DFT results

When the band of the C-C stretch of CH bonded to two C and Hf (the lower in wavenumber of 2 such; one mode per cell) at the reacting site after the step O-H* + Hf(MeCp)2Me(OMe) → O-Hf(MeCp)Me(OMe)* + MeCpH on (101)-oriented alpha-cristobalite SiO2 with 4.9 Q3 Si-OH surface sites per nm² (computational cell 1.6 nm² in area) is calculated with PBEsol (remark: not checked against measurements; the product may have lower forms; rough, from few k-points), the infrared intensity (per cell, summed over both in-plane directions) is 1.8 km/mol.